First-principles data

bare Cu(111) surface, reaction HfCp(NMe2)3 → C11H22HfN3* + H* (by C-H scission; HfCp(NMe2)3 = (cyclopentadienyl)tris(dimethylamido)hafnium) at a full inhibitor layer of trichloro(propyl)silane (bound by Si(nPr)Cl3 → SiC3H7Cl2* + Cl*; 2.0 per nm²), 1.48 nm² cell, gas at 10 Pa
functional: transition-state theory on optB88-vdW//r2SCAN+rVV10
remark: not checked against measurements; the inhibitors move aside, over an unknown barrier; with estimated vibrations
Arrhenius activation energy of the reaction from the adsorbed state (250 °C): 0.59 eV
log10 of the rate constant of the reaction from the adsorbed state in s⁻¹ (250 °C): 7.0
log10 of the reaction probability per collision (250 °C): -3.0

Cl-terminated α-cristobalite SiO2(101) (4.9 Cl/nm²), reaction HfCl4 → HfCl3* + Cl* (opening one of the surface's Si-O bonds), 1.63 nm² cell, gas at 10 Pa
functional: transition-state theory on HSE06-D3(BJ)//r2SCAN+rVV10
remark: r2SCAN+rVV10 missed its lab check on sticking probabilities
Arrhenius activation energy of the reaction from the adsorbed state (250 °C): 2.48 eV
log10 of the rate constant of the reaction from the adsorbed state in s⁻¹ (250 °C): -12.3
log10 of the reverse rate constant in s⁻¹ (250 °C): 6.2
log10 of the forward rate per site in s⁻¹, ignoring the reverse reaction (250 °C): -20.9

clean TiN(100) surface, reaction [C4H10N]* + Ru(tmm)(CO)3 → [C4H10N]Ru(tmm)(CO)2* + CO (Ru(tmm)(CO)3 = tricarbonyl(trimethylenemethane)ruthenium) at a full inhibitor layer of butylamine (bound by BuNH2 → C4H10N* + ½ H2; 5.6 per nm²), 1.78 nm² cell, gas at 10 Pa
functional: transition-state theory on rev-vdW-DF2//r2SCAN+rVV10
remark: not checked against measurements; from a constrained structure, not a true saddle; its electronic state is in doubt; with estimated vibrations
Arrhenius activation energy of the reaction from the adsorbed state (250 °C): 3.96 eV
log10 of the rate constant of the reaction from the adsorbed state in s⁻¹ (250 °C): -26.9

bare Ru(0001) surface, reaction [C4H10O3P]H* + MoCl5 → [C4H10O3P]MoCl4* + HCl at a full inhibitor layer of butylphosphonic acid (bound by BuPO3H2 → PC4H10O3* + ½ H2; 5.7 per nm²), 1.57 nm² cell, gas at 10 Pa
functional: transition-state theory on r2SCAN+rVV10
remark: not checked against measurements; each molecule is taken to wait as the bound ion; from a constrained structure, not a true saddle; the adsorbed precursor is ionized, so this holds only at about one per cell; the reference layer relaxed to a lower form; with estimated vibrations
Arrhenius activation energy of the reaction from the adsorbed state (400 °C): 4.22 eV
log10 of the prefactor of the reaction from the adsorbed state in s⁻¹ (400 °C): 11.4
log10 of the rate constant of the reaction from the adsorbed state in s⁻¹ (400 °C): -20.2

bare W(110), reaction Hf(NMe2)4 → C8H23HfN4* + H* (by C-H scission; Hf(NMe2)4 = tetrakis(dimethylamido)hafnium) at a full inhibitor layer of methanesulfonic acid (bound by MeSO3H → CH3SO3* + ½ H2; 6.1 per nm²), 1.48 nm² cell, gas at 10 Pa
functional: transition-state theory on optB88-vdW//r2SCAN+rVV10
remark: not checked against measurements; an inhibitor lifts off the surface, over an unknown barrier; an unconfirmed saddle; includes a rearrangement of the surface; the inhibitors move aside, over an unknown barrier; with estimated vibrations
Arrhenius activation energy of the reaction from the adsorbed state (250 °C): 1.00 eV
log10 of the rate constant of the reaction from the adsorbed state in s⁻¹ (250 °C): -1.1
log10 of the reaction probability per collision (250 °C): -12.1

amorphous Al2O3 with 7.2 OH per nm², reaction O-H* + MoCl5 → O-MoCl4* + HCl at a full inhibitor layer of iodoethane (bound by EtI + H* → C2H5* + HI; 4.5 per nm²), less one molecule per cell,, 1.11 nm² cell, gas at 10 Pa
functional: transition-state theory on HSE06-D3(BJ)//r2SCAN+rVV10
remark: not checked against measurements; one patch of a glass that a learned potential made; the slab has a lower form; with estimated vibrations
Arrhenius activation energy of the reaction from the adsorbed state (400 °C): 0.53 eV
log10 of the rate constant of the reaction from the adsorbed state in s⁻¹ (400 °C): 7.6
log10 of the reverse rate constant in s⁻¹ (400 °C): 6.8
log10 of the reaction probability per collision (400 °C): -3.7

a-Si3N4 with 4.3 NH2/nm² and 4.3 NH/nm², reaction N-H* + RuCp2 → N-Ru(C5H5)* + CpH (RuCp2 = bis(cyclopentadienyl)ruthenium), 1.16 nm² cell, gas at 10 Pa
functional: transition-state theory on rev-vdW-DF2//r2SCAN+rVV10
remark: this method missed its lab check on sticking probabilities; its edge-sharing tetrahedra may be unusually reactive; one patch of a glass that a learned potential made; the slab has a lower form
Arrhenius activation energy of the reaction from the adsorbed state (250 °C): 2.28 eV
log10 of the rate constant of the reaction from the adsorbed state in s⁻¹ (250 °C): -10.0
log10 of the reverse rate constant in s⁻¹ (250 °C): 7.3
log10 of the reaction probability per collision (250 °C): -20.9

bare Mo(110) surface, reaction Ru(tmm)(CO)3 → Ru(tmm)(CO)2* + CO* (Ru(tmm)(CO)3 = tricarbonyl(trimethylenemethane)ruthenium) at a full inhibitor layer of acetylacetone (enol) (bound by Hacac → C5H7O2* + ½ H2; 3.3 per nm²), less one molecule per cell,, 1.54 nm² cell, gas at 10 Pa
functional: transition-state theory on r2SCAN+rVV10
remark: not checked against measurements; from a constrained structure, not a true saddle; the top may be a constrained point on the way into the layer; with estimated vibrations
Arrhenius activation energy of the reaction from the adsorbed state (250 °C): 0.63 eV
log10 of the prefactor of the reaction from the adsorbed state in s⁻¹ (250 °C): 13.5
log10 of the rate constant of the reaction from the adsorbed state in s⁻¹ (250 °C): 7.4
log10 of the reverse rate constant in s⁻¹ (250 °C): -0.1
log10 of the forward rate per site in s⁻¹, ignoring the reverse reaction (250 °C): -0.4

a-TiO2 with a surface OH coverage of 4.1 per nm², reaction O-H* + MoO2(acac)2 → O-MoO2(acac)* + Hacac (MoO2(acac)2 = bis(acetylacetonato)dioxomolybdenum), 1.46 nm² cell, gas at 10 Pa
functional: transition-state theory on optB88-vdW//r2SCAN+rVV10
remark: r2SCAN+rVV10 missed its lab check on sticking probabilities; a lower path may exist; a lower, reacted state exists; one patch of a glass that a learned potential made; the saddle may be that of another motion; with estimated vibrations
Arrhenius activation energy of the reaction from the adsorbed state (250 °C): 0.83 eV
log10 of the rate constant of the reaction from the adsorbed state in s⁻¹ (250 °C): 4.9
log10 of the reverse rate constant in s⁻¹ (250 °C): 5.1
log10 of the reaction probability per collision (250 °C): 0.0

a-HfO2 with a surface OH coverage of 6.7 per nm², reaction O-H* + SiMe2(NMe2)2 → O-SiMe2(NMe2)* + HNMe2 (SiMe2(NMe2)2 = bis(dimethylamino)dimethylsilane), 1.19 nm² cell, gas at 10 Pa
functional: transition-state theory on HSE06-D3(BJ)//r2SCAN+rVV10
remark: r2SCAN+rVV10 missed its lab check on sticking probabilities; one patch of a glass that a learned potential made
Arrhenius activation energy of the reaction from the adsorbed state (250 °C): 0.78 eV
log10 of the rate constant of the reaction from the adsorbed state in s⁻¹ (250 °C): 3.4
log10 of the reverse rate constant in s⁻¹ (250 °C): 2.2
log10 of the reaction probability per collision (250 °C): -4.7